Computed values

DFT-r2SCAN gives the (10-10) surface of LaAuIn (P-62m) (ending in La over Au) a perpendicular relaxation of the outermost lanthanum atoms away from the slab's central plane of -0.23 angstrom.
DFT-r2SCAN gives the (101) surface of Cu₂UGe₂ (I4/mmm) (terminated by half a plane of U, with Cu beneath) a perpendicular relaxation of the outermost uranium atoms away from the slab's central plane of -0.32 angstrom.
r2SCAN+U gives the (0001) surface of CrFeO₃ (R-3) (Fe-terminated, with 3 O beneath) a perpendicular relaxation of the outermost iron atoms away from the slab's central plane of -0.51 angstrom.
DFT-r2SCAN gives the (001) surface of BeRb₂F₄ (Pnma) (Rb-terminated, with 2 F beneath) a perpendicular relaxation of the outermost rubidium atoms away from the slab's central plane of -0.06 angstrom.